vitreous Al$_{2}$O$_{3}$, reaction Al-O + HF → Al-F + H-O of one molecule with one Al-O bond, one representative bond, d(Al–O) = 1.74 Å, forming ∠Al–O–Al = 114° and 116°, attacked Al bound to 4 O, leaving O to 3 Al by PBE0-D3(BJ) on r2SCAN+rVV10 geometries (remark: a learned potential made the glass; the molecule splits at another bond first; the attacked bond doesn't fully break) → calculated supercell band gap at Γ in the product state 6.31 eV
organosilicate glass (SiCOH) with two methyl groups to three Si (modelled as Si27C18O45H54), reaction Si-O + H2S → Si-SH + H-O of one molecule with one Si-O bond, at one 1.63 Å bond picked for a low transition state, with the attacked Si bonded to 3 O and 1 C, and the leaving O to 2 Si at an angle of 140° to the bond by PBE0-D3(BJ) on r2SCAN+rVV10 geometries (remark: the glass is a bond-switching model) → calculated band gap at Γ of the host cell before the molecule is added 7.88 eV, calculated E$_{g}$ (supercell, Γ, pre-reaction complex) 6.49 eV, calculated Γ-point band gap of the cell at the transition state 6.37 eV, calculated supercell band gap at Γ in the product state 6.90 eV
phosphosilicate glass with one P to eight Si (modelled as Si32P4O74), reaction Si-O + H2O → Si-OH + H-O of one molecule with one Si-O bond, at one 1.65 Å bond picked for a low product, with the attacked Si bonded to 4 O, and the leaving O to 1 P and 1 Si at an angle of 130° to the bond by PBE0-D3(BJ) on r2SCAN+rVV10 geometries (remark: the glass is a bond-switching model) → calculated band gap at Γ of the host cell before the molecule is added 7.85 eV, calculated E$_{g}$ (supercell, Γ, pre-reaction complex) 7.25 eV, calculated Γ-point band gap of the cell at the transition state 6.83 eV, calculated supercell band gap at Γ in the product state 7.59 eV
amorphous LaAlO3, reaction La-O + H2O → La-OH + H-O of one molecule with one La-O bond, at one 2.48 Å bond picked as typical, with the attacked La bonded to 8 O, and the leaving O to 4 La at angles of 94°, 98° and 147° to the bond by PBE0-D3(BJ) on r2SCAN+rVV10 geometries (remark: a learned potential made the glass; the attacked bond doesn't fully break) → calculated Γ-point band gap of the cell at the transition state 5.92 eV, calculated supercell band gap at Γ in the product state 5.85 eV
a-SiC:H with 42 at.% H (modeled as Si$_{40}$C$_{44}$H$_{60}$), reaction Si-CH3 + NH3 → Si-NH2 + CH4 of one molecule with one Si-CH3 bond, at one 1.86 Å bond picked for a low product, with the attacked Si bonded to 4 C, and the leaving C to 3 H and 1 Si at angles of 107°, 113° and 114° to the bond by r2SCAN+rVV10 (remark: the glass is a bond-switching model) → calculated band gap at Γ of the host cell before the molecule is added 2.84 eV, calculated E$_{g}$ (supercell, Γ, pre-reaction complex) 2.86 eV, calculated Γ-point band gap of the cell at the transition state 2.21 eV, calculated supercell band gap at Γ in the product state 2.85 eV
amorphous sp²-bonded BN, reaction B-N + HF → B-F + H-N of one molecule with one B-N bond, at one 1.42 Å bond picked as typical, with the attacked B bonded to 3 N, and the leaving N to 3 B at angles of 102° and 115° to the bond by PBE0-D3(BJ) on r2SCAN+rVV10 geometries (remark: the glass is a bond-switching model; the molecule splits at another bond first; the attacked bond doesn't fully break) → calculated supercell band gap at Γ in the product state 4.06 eV
vitreous HfO$_{2}$, reaction Hf-O + H2 → Hf-H + H-O of one molecule with one Hf-O bond, one representative bond, d(Hf–O) = 2.2 Å, forming ∠Hf–O–Hf = 103° and 144°, attacked Hf bound to 8 O, leaving O to 3 Hf by PBE0-D3(BJ) on r2SCAN+rVV10 geometries (remark: a learned potential made the glass; the attacked bond doesn't fully break; a higher saddle may lie on the way) → calculated Γ-point band gap of the cell at the transition state 5.85 eV
organosilicate glass (SiCOH) with CH3/Si = 1 (Si$_{22}$C$_{22}$O$_{33}$H$_{66}$ model), reaction Si-CH3 + HCl → Si-Cl + CH4 of one molecule with one Si-CH3 bond, one bond chosen as representative, 1.84 Å long, coordination 3 O + 1 C at the attacked Si and 3 H + 1 Si at the leaving C, angles to the bond at that C 110°, 111°, 112° by PBE0-D3(BJ) on r2SCAN+rVV10 geometries (remark: the glass is a bond-switching model) → calculated band gap at Γ of the host cell before the molecule is added 7.65 eV, calculated E$_{g}$ (supercell, Γ, pre-reaction complex) 7.71 eV, calculated Γ-point band gap of the cell at the transition state 6.28 eV, calculated supercell band gap at Γ in the product state 7.63 eV
vitreous Zr$_{2}$Al$_{2}$O$_{7}$, reaction Zr-O + HF → Zr-F + H-O of one molecule with one Zr-O bond, single 2.12 Å bond chosen for low E$_{TS}$, 6 O around the attacked Zr, 2 Al and 1 Zr around the leaving O, whose other bonds make 108° and 130° with this one by PBE0-D3(BJ) on r2SCAN+rVV10 geometries (remark: a learned potential made the glass) → calculated band gap at Γ of the host cell before the molecule is added 6.20 eV
organosilicate glass (SiCOH) with CH2 as a quarter of its bridges (modelled as Si32C16O48H32), reaction Si-O + HCl → Si-Cl + H-O of one molecule with one Si-O bond, at one 1.62 Å bond picked as typical, with the attacked Si bonded to 3 O and 1 C, and the leaving O to 2 Si at an angle of 142° to the bond by PBE0-D3(BJ) on r2SCAN+rVV10 geometries (remark: the glass is a bond-switching model; the attacked bond doesn't fully break) → calculated supercell band gap at Γ in the product state 6.81 eV
SiOₓ glass (x = 1.5, simulated as Si$_{44}$O$_{66}$), reaction Si-O + HF → Si-F + H-O of one molecule with one Si-O bond, single typical site: bond length 1.64 Å, Si under attack with 4 O neighbors, departing O with 2 Si neighbors and a bond angle of 124° by PBE0-D3(BJ) on r2SCAN+rVV10 geometries (remark: the glass is a bond-switching model) → calculated band gap at Γ of the host cell before the molecule is added 5.01 eV, calculated E$_{g}$ (supercell, Γ, pre-reaction complex) 4.97 eV, calculated supercell band gap at Γ in the product state 5.03 eV
hydrogenated amorphous silicon carbonitride (a-SiCN:H, 39 at.% H, Si$_{36}$N$_{22}$C$_{28}$H$_{54}$ cell), reaction Si-N + NH3 → Si-NH2 + H-N of one molecule with one Si-N bond, a single 1.72 Å bond taken as typical, Si under attack has 2 Si–N and 2 Si–C bonds, leaving N bridges 3 Si with angles of 113° and 121° to the attacked bond by r2SCAN+rVV10 (remark: the glass is a bond-switching model; the attacked bond doesn't fully break) → calculated supercell band gap at Γ in the product state 3.77 eV
silicon-rich hydrogenated amorphous silicon nitride (SiN:H) with 13% H (modelled as Si52N56H16), reaction Si-N + H2 → Si-H + H-N of one molecule with one Si-N bond, at one 1.75 Å bond picked as typical, with the attacked Si bonded to 4 N, and the leaving N to 3 Si at angles of 125° and 127° to the bond by r2SCAN+rVV10 (remark: the glass is a bond-switching model; the highest of 2 saddles; a higher saddle may lie on the way) → calculated Γ-point band gap of the cell at the transition state 2.43 eV
vitreous SiO$_{2}$, reaction Si-O + CH3OH → Si-OCH3 + H-O of one molecule with one Si-O bond, for one 1.62 Å Si–O bond selected for low product energy, attacked Si coordinated by 4 O, leaving O by 2 Si, Si–O–Si angle 143° by r2SCAN+rVV10 (remark: a learned potential made the glass) → calculated band gap at Γ of the host cell before the molecule is added 6.23 eV, calculated E$_{g}$ (supercell, Γ, pre-reaction complex) 4.96 eV, calculated Γ-point band gap of the cell at the transition state 5.92 eV, calculated supercell band gap at Γ in the product state 5.86 eV
vitreous Al$_{2}$SiO$_{5}$, reaction Al-O + HF → Al-F + H-O of one molecule with one Al-O bond, breaking one 1.7 Å bond picked so that both TS and product lie low in energy, where the target Al has 4 bonds to O and the outgoing O has 2 to Al meeting at 126° by r2SCAN+rVV10 (remark: a learned potential made the glass; the molecule falls apart with no barrier; the attacked bond doesn't fully break) → calculated supercell band gap at Γ in the product state 4.68 eV
vitreous HfSiO$_{4}$, reaction Hf-O + H2O → Hf-OH + H-O of one molecule with one Hf-O bond, for one 1.87 Å Hf–O bond selected for low product energy, attacked Hf coordinated by 6 O, leaving O by 2 Hf, Hf–O–Hf angle 149° by PBE0-D3(BJ) on r2SCAN+rVV10 geometries (remark: a learned potential made the glass) → calculated band gap at Γ of the host cell before the molecule is added 6.71 eV
vitreous MgAl$_{2}$O$_{4}$, reaction Mg-O + H2O → Mg-OH + H-O of one molecule with one Mg-O bond, one representative site: d(Mg–O) = 2.05 Å, attacked Mg neighbors 5 O, leaving O neighbors 3 Al + 1 Mg, ∠Mg–O–X = 96°, 111°, 114° from this bond by PBE0-D3(BJ) on r2SCAN+rVV10 geometries (remark: a learned potential made the glass; the attacked bond doesn't fully break) → calculated Γ-point band gap of the cell at the transition state 6.17 eV, calculated supercell band gap at Γ in the product state 6.14 eV
vitreous ZrO$_{2}$, reaction Zr-O + H2O → Zr-OH + H-O of one molecule with one Zr-O bond, breaking one 2.01 Å bond, chosen for its low saddle-point energy, between an attacked Zr with 7 O ligands and a leaving O linking 2 Zr at an angle of 150° by PBE0-D3(BJ) on r2SCAN+rVV10 geometries (remark: a learned potential made the glass) → calculated band gap at Γ of the host cell before the molecule is added 6.01 eV, calculated E$_{g}$ (supercell, Γ, pre-reaction complex) 5.77 eV
non-crystalline SiOCN with 11 atom % H (represented by Si$_{40}$O$_{40}$N$_{18}$C$_{10}$H$_{14}$), reaction Si-O + H2 → Si-H + H-O of one molecule with one Si-O bond, one bond chosen for a low TS, 1.67 Å long, coordination 3 O + 1 C at the attacked Si and 2 Si at the leaving O, angle at that O 158° by r2SCAN+rVV10 (remark: the glass is a bond-switching model; the highest of 2 saddles) → calculated Γ-point band gap of the cell at the transition state 4.51 eV
fluorinated silica glass (SiOF) at 7 at.% F (simulated as Si$_{36}$F$_{8}$O$_{68}$), reaction Si-F + H2O → Si-OH + HF of one molecule with one Si-F bond, single representative bond, r = 1.58 Å, attacked Si: r(Si-F) = 1.58 Å, r(Si-O) = 1.60/1.62/1.62 Å, leaving F: bound to 1 Si by PBE0-D3(BJ) on r2SCAN+rVV10 geometries (remark: the glass is a bond-switching model) → calculated band gap at Γ of the host cell before the molecule is added 8.41 eV, calculated E$_{g}$ (supercell, Γ, pre-reaction complex) 7.52 eV, calculated Γ-point band gap of the cell at the transition state 8.24 eV, calculated supercell band gap at Γ in the product state 8.40 eV
vitreous Ta$_{3}$N$_{5}$, reaction Ta-N + HF → Ta-F + H-N of one molecule with one Ta-N bond, for a single typical 2.16 Å bond, target Ta 7-fold coordinated by N, leaving N 4-fold by Ta at 101°, 102° and 138° to the bond by PBE0-D3(BJ) on r2SCAN+rVV10 geometries (remark: a learned potential made the glass; the molecule falls apart with no barrier; the search may have missed a lower form) → calculated supercell band gap at Γ in the product state 2.85 eV
borophosphosilicate glass with a 3:2:14 molar ratio of boron to phosphorus to silicon (model composition Si$_{28}$B$_{6}$P$_{4}$O$_{75}$), reaction B-O + NH3 → B-NH2 + H-O of one molecule with one B-O bond, for one 1.35 Å bond taken as typical, with O (linking 1 B and 1 Si at 149°) displaced from the attacked B (3-fold coordinated by O) by PBE0-D3(BJ) on r2SCAN+rVV10 geometries (remark: the glass is a bond-switching model) → calculated band gap at Γ of the host cell before the molecule is added 7.73 eV, calculated E$_{g}$ (supercell, Γ, pre-reaction complex) 7.58 eV, calculated Γ-point band gap of the cell at the transition state 7.68 eV, calculated supercell band gap at Γ in the product state 7.01 eV
vitreous Si$_{2}$N$_{2}$O, reaction Si-N + H2O → Si-OH + H-N of one molecule with one Si-N bond, one typical site, r(Si–N) = 1.75 Å, CN of attacked Si = 1 O + 3 N, CN of leaving N = 3 Si, θ(Si–N–Si) = 87°, 134° from the reacting bond by r2SCAN+rVV10 (remark: a learned potential made the glass) → calculated band gap at Γ of the host cell before the molecule is added 4.11 eV, calculated E$_{g}$ (supercell, Γ, pre-reaction complex) 4.12 eV
vitreous Y$_{2}$Si$_{2}$O$_{7}$, reaction Y-O + HF → Y-F + H-O of one molecule with one Y-O bond, for one 2.19 Å bond chosen as representative, with 7 O around the Y under attack and 1 Si plus 2 Y around the leaving O, at 97° and 123° to the bond by PBE0-D3(BJ) on r2SCAN+rVV10 geometries (remark: a learned potential made the glass; the molecule falls apart with no barrier; the attacked bond doesn't fully break) → calculated supercell band gap at Γ in the product state 6.70 eV
amorphous Si$_{36}$O$_{75}$H$_{6}$ cell representing SiO$_{2}$ with one OH per six silicon atoms, reaction Si-OH + HCl → Si-Cl + H2O of one molecule with one Si-OH bond, for cleavage of one typical Si–O bond of length 1.62 Å, Si center bound to 4 O, departing O bound to 1 H and 1 Si, Si–O–H angle 122° by PBE0-D3(BJ) on r2SCAN+rVV10 geometries (remark: the glass is a bond-switching model) → calculated band gap at Γ of the host cell before the molecule is added 8.18 eV, calculated E$_{g}$ (supercell, Γ, pre-reaction complex) 7.87 eV, calculated supercell band gap at Γ in the product state 8.09 eV
vitreous Al$_{3}$O$_{3}$N, reaction Al-O + H2O → Al-OH + H-O of one molecule with one Al-O bond, a single 1.79 Å bond taken as typical, Al under attack has 2 Al–O and 2 Al–N bonds, leaving O bridges 3 Al with angles of 89° and 131° to the attacked bond by PBE0-D3(BJ) on r2SCAN+rVV10 geometries (remark: a learned potential made the glass; the attacked bond doesn't fully break) → calculated Γ-point band gap of the cell at the transition state 5.45 eV, calculated supercell band gap at Γ in the product state 5.53 eV
amorphous SiBCN with 8% H (modelled as Si28B24N54C8H10), reaction Si-N + NH3 → Si-NH2 + H-N of one molecule with one Si-N bond, at one 1.71 Å bond picked for a low transition state, with the attacked Si bonded to 2 N and 1 C, and the leaving N to 3 Si at angles of 112° and 114° to the bond by PBE0-D3(BJ) on r2SCAN+rVV10 geometries (remark: the glass is a bond-switching model; this glass's gap and easiest reactions may be those of defects) → calculated band gap at Γ of the host cell before the molecule is added 4.09 eV, calculated E$_{g}$ (supercell, Γ, pre-reaction complex) 4.01 eV
vitreous Si$_{4}$O$_{5}$N$_{2}$, reaction Si-N + H2O → Si-OH + H-N of one molecule with one Si-N bond, one typical site, r(Si–N) = 1.73 Å, CN of attacked Si = 2 O + 2 N, CN of leaving N = 3 Si, θ(Si–N–Si) = 107°, 129° from the reacting bond by PBE0-D3(BJ) on r2SCAN+rVV10 geometries (remark: a learned potential made the glass) → calculated band gap at Γ of the host cell before the molecule is added 6.73 eV, calculated E$_{g}$ (supercell, Γ, pre-reaction complex) 6.54 eV
a-SiN:H with 20 at.% H (Si$_{44}$N$_{62}$H$_{26}$ model), reaction Si-H + H2O → Si-OH + H2 of one molecule with one Si-H bond, for one typical Si–H bond of length 1.47 Å, with Si bound to 1 H and 3 N and the departing H bound to 1 Si by r2SCAN+rVV10 (remark: the glass is a bond-switching model) → calculated band gap at Γ of the host cell before the molecule is added 4.20 eV, calculated E$_{g}$ (supercell, Γ, pre-reaction complex) 4.28 eV, calculated Γ-point band gap of the cell at the transition state 4.18 eV, calculated supercell band gap at Γ in the product state 4.18 eV